| formula | space group | case | theory | result |
|---|---|---|---|---|
| NiTa7 | No. 139 | on the lattice of V7Ni | BEEF-vdW | density of states within about 0.2 eV of the Fermi energy 0.588 states/eV per atom |
| Al4Cu2Rh | No. 65 | +2% biaxial strain in the (001) plane | DFT (LDA) | density of states within about 0.2 eV of the Fermi energy 0.243 states/eV per atom |
| W2RuCo5 | Amm2 | -3% uniaxial strain along [010] | DFT (LDA) | density of states within about 0.2 eV of the Fermi energy 0.849 states/eV per atom; E(ε) − E(0) 16.92 meV per atom; uniaxial tensile stress (negative in compression) -16.40 GPa |
| Mg6AgGa2 | P-62m | - | DFT-HSE06 | density of states within about 0.2 eV of the Fermi energy 0.323 states/eV per atom; modulus of rigidity (Hill average) 26.99 GPa; E_Hill 68.48 GPa; single-crystal elastic constant C11 104.0 GPa; single-crystal elastic constant C12 25.72 GPa; single-crystal elastic constant C13 32.57 GPa |